## amorphous oxide with a metal composition of In:Ga:Zn = 4:1:1, O atom (neighbours In at 2.03 Å (which has 4 O), Zn at 2.05 Å (5 O), In at 2.09 Å (4 O); 2.8 Å from the defect) at an O vacancy holding one H (charge +1; as H on metal; the missing O was bonded to 4 In; nearest metals In at 2.1 Å, In at 2.3 Å, In at 2.5 Å, In at 2.6 Å and Ga at 3.3 Å)
HSE06 ΔSCF on r²SCAN geometries results
remark: not checked against measurements; a learned potential made the glass; without the cell's charged background, about 0.2 eV higher per unit of positive charge
O 1s BE shift vs. mean O BE of the defect-free film: 0.26 eV

## monoclinic HfO2 (P21/c), Sc on Hf's site next to Sn on Hf's site, charge -1, atom: O with 1 Sn at 2.08 Å, 2 Hf at 2.16 to 2.21 Å and 1 Sc at 2.33 Å, 2.1 Å from the defect
HSE06 ΔSCF on r²SCAN geometries results
remark: such values missed their lab check
ΔE_B(O 1s) relative to the same site in the perfect lattice: -0.24 eV
ΔE_B(O 1s) relative to the perfect-crystal O site average: 0.02 eV

## amorphous oxide with a metal composition of In:Ga:Zn = 1:1:2, O atom (of a hydroxyl; neighbours Zn at 2.00 Å (which has 4 O), Zn at 2.03 Å (4 O), Zn at 2.11 Å (4 O); H at 0.986 Å; 0.99 Å from the defect) at interstitial H (charge -1; as a hydroxyl; nearest metals Zn at 2.4 Å, Zn at 2.5 Å, Zn at 2.5 Å, Ga at 2.5 Å and Zn at 2.9 Å)
HSE06 ΔSCF on r²SCAN geometries results
remark: a learned potential made the glass; it may ionize in a larger cell; metals trap two of the electrons, and in HSE06 such forms are almost never as stable as charge +1; without the cell's charged background, about 0.2 eV higher per unit of positive charge
O 1s BE shift vs. mean O BE of the defect-free film: 0.57 eV

## a-SiO₂/a-InGaZnO₄ stack (model 2), O atom (bonded to 2 Ga at 1.88 to 1.94 Å and 1 Zn at 1.93 Å; 2.9 Å from the defect's centre; 3.5 Å into the amorphous InGaZnO4 from the interface) at an O vacancy with added 2 Cl (charge 0; 1.9 Å into the amorphous InGaZnO4 from the interface) in a stack
r²SCAN ΔSCF on HSE06 geometries results
remark: atoms' shifts narrowly missed their lab check; one small model of the interface; includes a wider rearrangement of the stack
ΔBE(O 1s) vs. the interior mean of defect-free amorphous InGaZnO₄: 0.31 eV

## amorphous Al₂O₃ on the (2̄01) surface of β-Ga₂O₃, O atom (bonded to 3 Al at 1.71 to 1.95 Å; 2.1 Å from the defect's centre; 0.9 Å into the amorphous Al2O3 from the interface) at an O vacancy (charge +2; 1.9 Å into the amorphous Al2O3 from the interface) in a stack
HSE06 ΔSCF results
remark: atoms' shifts narrowly missed their lab check; one small model of the interface; the glass has partly ordered
ΔBE (O 1s, same atom, with defect minus without): 1.20 eV

## am-In₂O₃, O atom (neighbours In at 2.07 Å (which has 5 O), In at 2.12 Å (6 O), In at 2.15 Å (6 O); 2.21 Å from the defect) at an O vacancy (charge +2; the missing O was bonded to 3 In; nearest metals In at 2.0 Å, In at 2.1 Å, In at 2.2 Å, In at 3.4 Å and In at 3.6 Å)
r²SCAN ΔSCF results
remark: not checked against measurements; a learned potential made the glass; without the cell's charged background, about 0.2 eV higher per unit of positive charge
O 1s BE shift vs. mean O BE of the defect-free film: 0.32 eV

## Mo(110)/amorphous SiO₂/Mo(110) with an excess of 1.8 O atoms nm⁻², O atom (bonded to 1 Si at 1.61 Å and 1 Ti at 1.89 Å with an angle of 99°; bonded to the added Ti; 3.3 Å into the amorphous SiO2 from the electrode's outer plane) at Ti on Si's site (2.5 Å into the amorphous SiO2 from the electrode's outer plane) in a stack
LAK ΔSCF on r²SCAN geometries results
remark: atoms' shifts narrowly missed their lab check; one small model of the interface; the stack has a lower, rebuilt form; includes a wider rearrangement of the stack
ΔBE (O 1s, same atom, with defect minus without): -1.74 eV

## amorphous InGaZnO4 of low density (5.24 g/cm³), O atom (of a hydroxyl; neighbours Zn at 1.91 Å (which has 3 O), Zn at 1.95 Å (4 O); H at 0.968 Å; 0.97 Å from the defect) at interstitial H (charge +1; as a hydroxyl; nearest metals Zn at 2.5 Å, Zn at 2.6 Å, Ga at 3.3 Å, Zn at 3.4 Å and In at 3.4 Å)
r²SCAN ΔSCF results
remark: a learned potential made the glass; includes a lasting rearrangement of the glass; without the cell's charged background, about 0.2 eV higher per unit of positive charge
O 1s BE shift vs. mean O BE of the defect-free film: 1.03 eV

## β-Si3N4(0001) with 6.0 NH2 and 6.0 NH per nm², O atom (in C5CrO5; bonded to C; 2.4 Å above the adsorbate-free surface's top heavy atom; one of 4 alike) of the adsorbed product of the step Cr(CO)6 → Cr(CO)5* + CO, coverage 0.67 per nm²
PBEsol ΔSCF on r²SCAN+rVV10 geometries results
remark: not checked against measurements; the product may have lower forms; less sure, as electrons probably drifted into a level that the hole pulls down
chemical shift ΔE_b of the oxygen 1s binding energy relative to oxygen bonded to carbon in Cr(CO)₆ vapour: -2.65 eV

## amorphous oxide with a metal composition of In:Ga:Zn = 2:1:3, O atom (of a hydroxyl; neighbours Zn at 1.97 Å (which has 4 O), Zn at 1.97 Å (4 O), Zn at 2.10 Å (4 O); H at 0.986 Å; 0.99 Å from the defect) at interstitial H (charge +1; as a hydroxyl; nearest metals Zn at 2.4 Å, Zn at 2.5 Å, Zn at 2.6 Å, Ga at 2.9 Å and Zn at 3.2 Å)
LAK ΔSCF on r²SCAN geometries results
remark: a learned potential made the glass; includes a lasting rearrangement of the glass; without the cell's charged background, about 0.2 eV higher per unit of positive charge
O 1s BE shift vs. mean O BE of the defect-free film: 2.15 eV

## amorphous In-Ga-Zn oxide (In:Ga:Zn = 3:2:1), O atom (neighbours In at 2.07 Å (which has 5 O), In at 2.16 Å (5 O), In at 2.17 Å (5 O), In at 2.30 Å (5 O)), defect-free, quenched sample 6
HSE06 ΔSCF on r²SCAN geometries results
remark: not checked against measurements; a learned potential made the glass
O 1s BE shift vs. mean O BE of the defect-free film: 0.12 eV

## amorphous In-Ga-Zn oxide (In:Ga:Zn = 1:3:2), O atom (neighbours Ga at 1.84 Å (which has 3 O), Zn at 1.94 Å (4 O), Ga at 2.17 Å (5 O), In at 2.28 Å (5 O); 2.93 Å from the defect) at interstitial H (charge -1; as H on metal; nearest metals Ga at 1.6 Å, Zn at 1.8 Å, Ga at 3.1 Å, In at 3.2 Å and Ga at 3.3 Å)
LAK ΔSCF on r²SCAN geometries results
remark: not checked against measurements; a learned potential made the glass; usually not the lowest form at this charge; without the cell's charged background, about 0.2 eV higher per unit of positive charge
O 1s BE shift vs. mean O BE of the defect-free film: -0.05 eV

## a-InGaO (In:Ga = 2:1), O atom (neighbours Ga at 1.90 Å (which has 4 O), In at 2.06 Å (4 O), In at 2.16 Å (5 O); 2.0 Å from the defect) at an O vacancy holding one H (charge -1; as H on metal; the missing O was bonded to 3 In and 1 Ga; nearest metals In at 1.9 Å, Ga at 2.1 Å, In at 2.1 Å, In at 2.6 Å and In at 3.3 Å)
r²SCAN ΔSCF results
remark: not checked against measurements; a learned potential made the glass; the structure isn't a minimum in HSE06; it may ionize in a larger cell; metals trap two of the electrons, and in HSE06 such forms are almost never as stable as charge +1; without the cell's charged background, about 0.2 eV higher per unit of positive charge
O 1s BE shift vs. mean O BE of the defect-free film: 0.16 eV

## a-Al₂O₃ on a-InGa₃Zn₂O₈, O atom (bonded to 3 Al at 1.76 to 2.09 Å; 2.2 Å from the defect's centre; 3.4 Å into the amorphous Al2O3 from the interface) at an O vacancy (charge 0; 1.2 Å into the amorphous Al2O3 from the interface) in a stack
HSE06 ΔSCF results
remark: atoms' shifts narrowly missed their lab check; one small model of the interface; includes a wider rearrangement of the stack; atoms move off their sites
ΔBE(O 1s) vs. the interior mean of defect-free amorphous Al₂O₃: -1.01 eV

## amorphous In-Zn oxide (In:Zn = 1:1), O atom (of a hydroxyl; neighbours Zn at 2.01 Å (which has 3 O), In at 2.17 Å (5 O); H at 1.001 Å; 1.0 Å from the defect) at an O vacancy holding two H (charge +2; as one H on metal and a hydroxyl; the missing O was bonded to 3 In and 1 Zn; nearest metals Zn at 1.8 Å, In at 2.2 Å, In at 2.3 Å, In at 2.8 Å and In at 3.0 Å)
HSE06 ΔSCF on r²SCAN geometries results
remark: a learned potential made the glass; without the cell's charged background, about 0.2 eV higher per unit of positive charge
O 1s BE shift vs. mean O BE of the defect-free film: 1.42 eV

## amorphous Ga2O3, O atom (neighbours Ga at 1.83 Å (which has 4 O), Ga at 1.88 Å (4 O), Ga at 1.90 Å (4 O); 3.37 Å from the defect) at an O vacancy holding one H (charge -1; as H on metal; the missing O was bonded to 3 Ga; nearest metals Ga at 1.9 Å, Ga at 2.0 Å, Ga at 2.2 Å, Ga at 3.0 Å and Ga at 3.2 Å)
LAK ΔSCF on r²SCAN geometries results
remark: not checked against measurements; a learned potential made the glass; metals trap two of the electrons; without the cell's charged background, about 0.2 eV higher per unit of positive charge
O 1s BE shift vs. mean O BE of the defect-free film: 0.37 eV

## SiO₂-covered Si(110), O atom (bonded to 1 Si at 1.60 Å and 1 P at 1.61 Å with an angle of 146°; bonded to the added P; 2.9 Å into the amorphous SiO2 from the interface) at a Si dangling bond (backed by three O) with P in place of the Si (charge 0; 4.3 Å into the amorphous SiO2 from the interface) in a stack
HSE06 ΔSCF results
remark: atoms' shifts narrowly missed their lab check; one small model of the interface
ΔBE (O 1s, same atom, with defect minus without): -0.01 eV

## hydroxylated hexagonal La2O3(0001), with 10.0 OH per nm², O atom (in C4H13N2OZr; bonded to H and Zr; accepting an H bond from O) of the adsorbed product of the step O-Zr(NMe2)3* + H2O → O-Zr(NMe2)2(OH)* + HNMe2 (earlier: Zr(NMe2)4 binds at O-H and loses NMe2 as HNMe2), coverage 0.83 per nm²
HSE06 ΔSCF on r²SCAN+rVV10 geometries results
remark: its lab check passed, but had no case like this; one of several forms of this termination; the surface is metastable, as it has a lower form; the substrate's O line converged slowly; the product may have lower forms; a little less sure, as it converged slowly
O 1s chemical shift referenced to the substrate's own O 1s line: 2.24 eV

## amorphous In-Ga-Zn oxide (In:Ga:Zn = 2:1:2), O atom (of a hydroxyl; neighbours Zn at 2.07 Å (which has 3 O), In at 2.24 Å (6 O), Zn at 2.25 Å (5 O); H at 0.966 Å; 0.97 Å from the defect) at interstitial H (charge -1; as a hydroxyl; nearest metals Zn at 2.6 Å, Zn at 2.7 Å, In at 2.7 Å, Ga at 3.0 Å and Zn at 3.2 Å)
r²SCAN ΔSCF results
remark: a learned potential made the glass; it may ionize in a larger cell; metals trap two of the electrons, and in HSE06 such forms are almost never as stable as charge +1; includes a lasting rearrangement of the glass; without the cell's charged background, about 0.2 eV higher per unit of positive charge
O 1s BE shift vs. mean O BE of the defect-free film: 1.31 eV

## amorphous In-Zn oxide (In:Zn = 5:1), O atom (of a hydroxyl; neighbours In at 2.17 Å (which has 6 O), In at 2.25 Å (6 O), In at 2.25 Å (5 O); H at 0.987 Å; 0.99 Å from the defect) at interstitial H (charge +1; as a hydroxyl; nearest metals In at 2.6 Å, In at 2.7 Å, In at 2.7 Å, In at 2.8 Å and In at 2.8 Å)
HSE06 ΔSCF on r²SCAN geometries results
remark: a learned potential made the glass; without the cell's charged background, about 0.2 eV higher per unit of positive charge
O 1s BE shift vs. mean O BE of the defect-free film: 1.63 eV

## amorphous In-Zn oxide (In:Zn = 1:5), O atom (neighbours Zn at 1.89 Å (which has 3 O), Zn at 1.89 Å (4 O), Zn at 1.90 Å (4 O); 3.46 Å from the defect) at an O vacancy with one H 2.2 Å away (charge -1; as H on metal; the missing O was bonded to 4 Zn; the metals nearest to the vacant site are Zn at 1.6 Å, Zn at 1.6 Å, Zn at 1.9 Å, Zn at 2.3 Å and Zn at 3.4 Å)
HSE06 ΔSCF on r²SCAN geometries results
remark: not checked against measurements; a learned potential made the glass; it may ionize in a larger cell; metals trap two of the electrons, and in HSE06 such forms are almost never as stable as charge +1; without the cell's charged background, about 0.2 eV higher per unit of positive charge
O 1s BE shift vs. mean O BE of the defect-free film: -0.74 eV

## a-GaZnO (Ga:Zn = 1:1), O atom (of those within 4 Å) whose 1s level changes most at an O vacancy (charge 0)
HSE06 ΔSCF on r²SCAN geometries results
remark: not checked against measurements; a learned potential made the glass; some sites include a lasting rearrangement of the glass
mean shift in O 1s core-electron binding energy (ΔCEBE) across 32 sites, measured from the oxygen average in the defect-free film: -0.10 eV
O 1s core-level binding energy shift relative to the O average in the defect-free film (minimum over 32 sites): -1.17 eV
maximum ΔE_B(O 1s) over 32 sites, referenced to the mean for O in the defect-free film: 0.76 eV
dispersion (1 s.d.) of oxygen 1s core-level shifts among 32 sites: 0.47 eV
mean O 1s binding-energy shift of the 10 sites coordinated by 2 Ga and 1 Zn, referenced to the mean for O in the defect-free film: 0.00 eV
mean O 1s binding-energy shift of the 6 sites coordinated by 2 Ga and 2 Zn, referenced to the mean for O in the defect-free film: 0.22 eV

## a-Ta₂O₅ with OH coverage of 4.7 nm⁻², O atom (in C4H14N2OZr; bonded to H and Zr; accepting an H bond from O, donating an H bond to O) of the adsorbed product of the step O-Zr(NMe2)3* + H2O → O-Zr(NMe2)2(OH)* + HNMe2 (earlier: Zr(NMe2)4 binds at O-H and loses NMe2 as HNMe2), coverage 0.79 per nm²
PBEsol ΔSCF on r²SCAN+rVV10 geometries results
remark: not checked against measurements; one small patch, and a learned potential made the glass; the surface is metastable, as it has a lower form; one NMe2 had taken a further hydrogen beforehand, which the equation doesn't show; the product may have lower forms
O 1s binding energy shift relative to O bonded to 2 H in gas-phase H₂O: -3.86 eV

## a-HfO₂ on a-SiO₂, added O atom (bonded to 1 O at 1.45 Å and 3 Hf at 2.19 to 2.42 Å; 3.4 Å into the amorphous HfO2 from the interface) at interstitial O (charge 0; 3.4 Å into the amorphous HfO2 from the interface) in a stack
r²SCAN ΔSCF on HSE06 geometries results
remark: atoms' shifts narrowly missed their lab check; one small model of the interface
ΔBE(O 1s) vs. the interior mean of defect-free amorphous HfO₂: 2.27 eV